DFT results

r2SCAN meta-GGA run on Cd2Sn2SSe2Te [Pmm2], 4 + 4 superlattice finished: mean nearest-neighbour (NN) distance of cadmium for a coordination number of 6 = 2.908 Å